the reaction CrBr3(g) + e⁻ → CrBr2⁻(g) + Br(g) was studied in ωB97M-V//ωB97X-D3(BJ) (remark: not checked against measurements), where its thermochemical threshold energy at 0 K equals -0.69 eV.
Within PBE0-D3(BJ)/SMD//B3LYP-D4 with no outer waters and a literature proton hydration energy, the aqueous equilibrium [WOCl(OH)2(H2O)2] + Cl⁻ + H⁺ ⇌ [WOCl2(OH)(H2O)2] + H2O (remark: not checked against measurements, and ωB97M-V/SMD's mean absolute error on binding constants is 8.1 log units) is found to have a log10 of the equilibrium constant at 25 °C of 8.1.
an isolated Cu atom adsorbed on W(110) covered by two pseudomorphic Pd overlayers was studied in PBEsol (remark: not checked against measurements; the added element's arrangement is assumed), where its hopping diffusion barrier in the easiest direction equals 0.538 eV.
Within r2SCAN with HSE06 band edges, Si(i) in Cu2O (cuprous oxide) (Pn-3m) (remark: a lower state may be missing; spin-orbit coupling matters here, and is left out; a charge may not be stable; the carriers probably lie mostly on the host's atoms) is found to have a transition level above valence band (+2/+1) of 0.52 eV, a transition level below conduction band (+2/+1) of 1.51 eV, a transition level above valence band (+1/0) of 0.58 eV and a transition level below conduction band (+1/0) of 1.45 eV.
Te(O) in monoclinic hafnium oxide (P2_1/c) (at the O site with 4 Hf neighbors (average distance 2.20 Å), spin moment 0 μB in the +6 charge state and 1 μB in the +5 charge state) was studied in HISS + one-dimensional multiphonon theory with HSE06 coupling (remark: it has rearranged away from the named sites; one charge is never the lowest (negative U); an unsure charge correction; one vibration describes it poorly; the host also self-traps holes; the repulsion is overstated; such values missed their lab check badly, and real capture can be far faster), where its direct multiphonon capture cross-section at 300 K (hole capture at charge +5) equals 5e-24 cm².
Within r2SCAN, mode I cleavage on (11-20) in Ru (ruthenium) (P6_3/mmc) (bulk interplanar distance at the cut d = 1.35 Å) (remark: not checked against measurements; r2SCAN probably overstates the clean faces' magnetism) is found to have a relaxed work of separation (both faces together, in the 1×1 cell) of 7.13 J/m², a rigid work of separation (both faces together, unrelaxed) of 7.31 J/m², a peak traction (in rigid separation) of 45.2 GPa, an opening at the peak traction of 0.6 Å and a rigid work of separation per broken bond of 0.76 eV.
Within ωB97M-V/SMD//B3LYP-D4, the aqueous-phase reaction between H2O and SiH(GeH3)(SiH3)2 forming Si(OH)(GeH3)(SiH3)2 and H2 (undissociated species, c = 1 mol/L, pure H2O as implicit solvent only) (remark: checked against only a few measurements) is found to have a Gibbs energy of reaction at 25 °C of -35.6 kJ/mol and an electronic energy of reaction of -22.4 kJ/mol.
Within r2SCAN+rVV10//rev-vdW-DF2, cyclo-CH2CH2CH2CH2CHCH adsorbed on Mo(321) (remark: the same calculation in rev-vdW-DF2 missed its lab check on binding energies) is found to have a harmonic free energy of adsorption at 10 Pa (200 °C) of -0.95 eV, a harmonic free energy of adsorption at 10 Pa (300 °C) of -0.67 eV and a harmonic free energy of adsorption at 10 Pa (400 °C) of -0.40 eV.